First-principles data

compound & space group & system & method & remark & magnetic moment [μB per atom] \\
\hline
Ir5Fe & Cm, No. 8 & (010) face, 4.1 Å thick layer & LDA & - & 0.49 \\
AlCrTaC & - & thin film exposing the (10-10) face, roughly 8 angstroms thick, using the ordered phase's crystallographic axes & HISS & - & 0.60 \\
BiMoO4 & Pnc2, No. 30 & - & LDA & - & 0.13 \\
Cu5NiPt4 & C2/m, No. 12 & (110) face, 10.9 Å thick layer & r²SCAN & - & 0.13 \\
Ni2CoRu & P-6m2, No. 187 & (11-20) face, 5.1 Å thick layer & PBEsol & - & 0.84 \\
IrFe3 & - & thin film exposing the (100) face, film thickness ca. 8 Å, {0001} surface in the underlying hexagonal setting, Co substitution at the outermost Fe positions & r²SCAN & doubtful & 1.84 \\
IrCs4O4 & C2/m, No. 12 & - & PBEsol & - & 0.33 \\
MnLaSi & P4/nmm, No. 129 & (100) face, 4.0 Å thick layer & PBEsol & - & 0.57 \\
NiPt2 & I4/mmm, No. 139 & (001) face, 22.0 Å thick layer & PBEsol & - & 0.48 \\
V3SrO8 & C2/m, No. 12 & (110) face, 4.7 Å thick layer & HISS & - & 0.08 \\
PbMnTeO6 & P312, No. 149 & (11-20) face, 10.2 Å thick layer & PBEsol & not the ground state & 0.33 \\
CrCoAs2 & Pmn2_1, No. 31 & (100) face, 6.9 Å thick layer & HSEsol & - & 1.01 \\
Ni5Fe & P4/mmm, No. 123 & (110) face, 5.2 Å thick layer & PBEsol & - & 1.07 \\
CuGeO3 & C2/m, No. 12 & 2D sheet, 1 layer thick & rVV10 & not the ground state & 0.20 \\
Ni4Rh5 & I4/mmm, No. 139 & - & HISS & - & 1.09 \\
AlCo6Fe5 & C2/m, No. 12 & - & r²SCAN & - & 2.06 \\
Al4Ru5Mn & P4/mmm, No. 123 & - & PBEsol & - & 0.22 \\
IrLi2Cl6 & R-3, No. 148 & 2D sheet, 1 layer thick & PBEsol+SOC & - & 0.03 \\
Cu5Pt6Sb & - & thin film exposing the (001) face, thickness t ≈ 12 Å (ordered-cell indices), Ni substitution at the outermost Cu sites & SOGGA & - & 0.05 \\
Al2AgCo & P-3m1, No. 164 & - & PBEsol & - & 0.16 \\
Pd8Fe & I4/mmm, No. 139 & (110) face, 11.6 Å thick layer & r²SCAN & - & 0.69 \\
NiPt3 & - & thin film exposing the (100) face, approximately 8 Å thick & WC & - & 0.28 \\
SnCo2Fe3MnSi & P-4m2, No. 115 & - & r²SCAN & - & 1.25 \\
Ba2Sr2TiCoO8 & Amm2 & - & SOGGA & - & 0.07 \\